Computed values

formula, symmetry, system, method, remark, result
ZrNiSi2, Cmcm, "Cu substituting for Ni, 1 in 8", MACE-MPA-0 (machine-learned potential), -, substitution energy 1.2 eV
thortveitite-type scandium pyrogermanate, #12, "Ru replacing Ge, 1 in 6", SG4, doubtful: it includes the strain energy of another functional's geometry, substitution energy 4.3 eV
CaLaPTe(11-20) surface, #160, 15.1 Å film, HSE, -, calculated minimum direct band gap 1.326 eV
ZrWCoSi2(100) surface, #119, 7.5 Å film, rVV10, -, density of states N(E) averaged over approximately EF ± 0.2 eV 0.841 states/eV per atom; spin polarization ratio near the Fermi energy -1.35 %; highest spin moment of any atom 0.078 μB
LaPdTl, #157, "neutral La-on-Pd antisite (9-fold site), 27-atom cell, from the pure elements", r²SCAN, -, defect formation enthalpy ΔHf 3.0 eV
GaAl6As7, #119, "neutral As vacancy (site 1 of 4), 28-atom cell", HSE, -, calculated largest energy gap near the Fermi level 0.634 eV; calculated highest occupied to lowest unoccupied eigenvalue gap 0.000 eV
Zr2Sb, #139, -, PET-OMAD-S (machine-learned potential), -, atomic volume 22 Å³/atom
Ti4NbN4(100) surface, #87, 13.3 Å film, HSE03, doubtful: it includes the strain energy of another functional's geometry, E_surf 2.4 J/m^2